Calculated properties

[DFT-r2SCAN] Fe1 Hf3 Rh2 [P4/mmm, no. 123]: density of states within about 0.2 eV of the Fermi level = 0.612 states/eV per atom, spin polarisation near the Fermi level = 18.42 %, largest spin moment on one atom = 1.673 μB
[DFT-r2SCAN] Sb1 Te1 Ti1 [Immm, no. 71], (100) face, 11.1 Å slab: density of states within about 0.2 eV of the Fermi level = 0.455 states/eV per atom